Computed values

cubic antiperovskite Mg3AsN was studied in r2SCAN meta-GGA, where its bulk modulus equals 95 GPa.
Within r2SCAN+rVV10, NbInMg2N4 (space group I-42m) is found to have a net magnetic moment of 0.00 μB/atom.
PtBeBr6 (space group Ibam) was studied in r2SCAN meta-GGA, where its volume equals 33.2 Å³/atom.
Ga4Pt3Cs (space group P4/mmm) was studied in r2SCAN+rVV10, where its shear modulus equals 15 GPa and its Young's modulus equals 40 GPa.